Cd2STe (R-3m) (at 2 GPa) was studied in LDA, where its mean atomic volume equals 22.1 Å³ per atom.

Within r2SCAN, BiSnIn2Ni (P3m1) is found to have a formation enthalpy of 0.04 eV per atom.

MgCdBaTe3 (Cmcm) was studied in r2SCAN, where its directionally averaged hole effective mass (harmonic mean) equals 0.608 m_0.

HfGaAs (P4/nmm) was studied in r2SCAN, where its ρ(300 K) equals 37.5 μΩ·cm.

Within r2SCAN, Sn6SiO8 (F-43m) (+1.12% shear strain between [110] and [001]) is found to have an average nearest-neighbor distance ⟨dNN⟩ of 1.933 angstrom, a smallest first-neighbour distance of oxygen of 1.633 angstrom and a first-shell O bond distance (max.) of 2.099 angstrom.

CuGeSbTe (R3m) (+1.2% shear strain between [0001] and [11-20]) was studied in HSE06, where its density of states within about 0.2 eV of the Fermi energy equals 0.094 states/eV per atom, its strain energy equals 0.294 meV/atom and its shear stress σs equals 0.288 GPa.

Sc2Zr2CoNiZn2 (I4mm) was studied in PBEsol, where its B0 equals 111 GPa.

Within r2SCAN, LaRh2B2C (I4/mmm) is found to have a density of states within about 0.2 eV of the Fermi energy of 0.337 states/eV per atom.

Ag3LiY2Ba2 (I4mm) (-1.5% uniaxial strain along [001]) was studied in HISS, where its density of states within about 0.2 eV of the Fermi energy equals 0.745 states/eV per atom, its strain energy equals 1.011 meV/atom and its uniaxial stress (tension positive) equals -0.818 GPa.

Cd2ZnMgSe4 (Cm) was studied in HSE06, where its calculated electronic band gap equals 2.09 eV.

Within HSEsol, YTaO4 (Cmc21) is found to have a CBM effective mass of 1.51 m_0.

AuAl (P-6m2) was studied in r2SCAN, where its mean atomic volume equals 18.6 Å³ per atom.